Calculated properties

Formula, Space group, Method, Lowest optical phonon at the zone centre (negative if imaginary) [cm⁻¹]
W2TaMo3, "Cmm2, orthorhombic", EAM (force field), 60.76